Computed values

At the vdW-DF-C09 level, Ti8FeCo3In4 in P1 (remark: doubtful: it includes the strain energy of another functional's geometry) shows an energy of mixing from Ti2CoIn and Ti2FeIn in the C2/m structure of 2.189 meV/atom.